Within DFT-PBEsol, a random distribution of F on the Ni sublattice of Al₃Ni₂ (#164) (c = 6.0/100 per lattice site, or 15% relative to Ni sites only) (remark: many defects may have changed form on relaxing) is found to have a typical nearest-neighbor distance d(F–F) of 2.75 angstrom, a typical d_NN(F→Ni) of 3.12 angstrom, a typical d_NN(F→Al) of 1.83 angstrom, a typical nearest-neighbor distance d(Ni–Ni) of 2.71 angstrom, a typical d_NN(Ni→Al) of 2.40 angstrom and a typical nearest-neighbor distance d(Al–Al) of 2.70 angstrom.